low-temperature monoclinic BaBiO$_{3}$ (P2$_{1}$/c), oxygen vacancy defect, Wyckoff 4e, fractional coordinates (0.21, 0.73, 0.46), defect formation energy minimized over allowed chemical potentials; r2SCAN with HSE06 band edges (remark: further charges may be stable); formation energy with Fermi level in mid gap: 0.45 eV
tetragonal KH$_{4}$F$_{5}$ (I4$_{1}$/a), interstitial potassium, growth conditions most conducive to defect formation; r2SCAN with HSE06 band edges (remark: further charges may be stable); formation energy with Fermi level in mid gap: 1.07 eV
Ag2HgSiS4 (Pmn21), S vacancy, site 2a at 0 0.39 0.87, in the growth that favours it most; r2SCAN with HSE06 band edges (remark: further charges may be stable); formation energy with Fermi level in mid gap: 1.37 eV
Cu2CdSiTe2S2 (Fmm2), F on S's site, in the growth that favours it most; r2SCAN with HSE06 band edges; formation energy with Fermi level in mid gap: 1.20 eV